Task: estimate the r2SCAN+rVV10 result for monoclinic AgTlKCl6 (C2).
Answer: mean Bader basin volume (K) 21.6 Å³, mean Bader basin volume (Tl) 17.9 Å³, mean Bader basin volume (Ag) 16.9 Å³ and mean Bader basin volume (Cl) 32.7 Å³

Q: What does r2SCAN give for trigonal AuV8Nb3 (P3m1)?
A: The formation energy is -0.01 eV per atom.

Q: What does r2SCAN+U give for Tb2Cu(SO4)2(OH)4 (P21/c)?
A: The field gradient Vzz (Cu) is -9.87 ×10²¹ V/m², the field gradient's asymmetry (Cu) is 0.11, the quadrupole coupling size (Cu) is 52.5 MHz, the highest NQR line (Cu) is 26.3 MHz, the field gradient Vzz (S) is -2.56 ×10²¹ V/m² and the field gradient's asymmetry (S) is 0.73.

Task: estimate the r2SCAN result for hexagonal Zn6Pd3Sr2 (P-62m).
Answer: volume 19.6 Å³ per atom

Task: estimate the r2SCAN result for orthorhombic Pb3Pt2RhEuLa2 (Amm2).
Answer: quadrupole coupling size (Eu) 64.8 MHz, highest NQR line (Eu) 19.4 MHz, field gradient Vzz (Rh) 7.27 ×10²¹ V/m² and field gradient's asymmetry (Rh) 0.17

Q: What does r2SCAN give for tetragonal Ru2NbY (P4/mmm)?
A: The colour CIELAB (L*) is 80, the colour CIELAB (a*) is -4, the colour CIELAB (b*) is 4 and the colour CIELAB (C*) is 5.

Q: What does r2SCAN give for YNiAl6 (P4/mmm)?
A: The volume is 17.8 Å³ per atom.

Task: estimate the r2SCAN+rVV10 result for orthorhombic ZnLaTlSe3 (Cmcm).
Answer: electrons per atom (filled shells, Tl 6s) 1.9, band centre from the valence band top (filled shells, Tl 6s) -4.16 eV, electrons per atom (filled shells, Tl 6p) 0.9, electrons per atom (filled shells, La 5d) 1.8, electrons per atom (filled shells, La 4f) 0.2 and band centre from the valence band top (filled shells, La 4f) -1.11 eV

Task: estimate the r2SCAN result for rhombohedral PaSc2NaO6 (R3).
Answer: hole mass (in the ab plane) 3.5 m_e and hole mass (along c) 6.7 m_e

Task: estimate the HSE06 result for K2S3 (Cmc21).
Answer: computed band gap 2.36 eV

Task: estimate the r2SCAN result for cubic NpPa3Tl4O12 (Im-3m).
Answer: energy above hull 15 meV/atom, cohesive energy 6.14 eV/atom, density 9.70 g/cm³ and formation energy with spin-orbit coupling -2.831 eV/atom

Task: estimate the r2SCAN result for BaIr2Ga2B (P4/mmm).
Answer: formation energy -0.53 eV per atom

Task: estimate the r2SCAN result for orthorhombic MnLa2Ge4 (Amm2).
Answer: nearest neighbours (Mn–Ge) 2.45 Å, nearest neighbours (Ge–Ge) 2.58 Å and nearest neighbours (La–Ge) 3.12 Å

Task: estimate the r2SCAN+rVV10 shifted to the HSE06 gap result for monoclinic UBa2Li2Se5 (C2/m).
Answer: refractive index at long wavelengths 2.29, electronic permittivity 5.24, refractive index at 589 nm 2.44, birefringence at long wavelengths 0.148, birefringence at 589 nm 0.263 and onset of direct absorption at 1 per μm 2.49 eV

Task: estimate the r2SCAN result for RhIr2Ga8 (C2/m).
Answer: interband ε2 (0.5 eV) 51, interband ε2 (0.75 eV) 44, interband ε2 (1 eV) 38, interband ε2 (1.25 eV) 26, interband ε2 (1.5 eV) 24 and interband ε2 (2 eV) 19

Task: estimate the r2SCAN+rVV10 result for trigonal OsLi2Br6 (P-31m).
Answer: mean Bader charge (Li) 0.90 e, mean Bader charge (Os) 1.14 e and mean Bader charge (Br) -0.49 e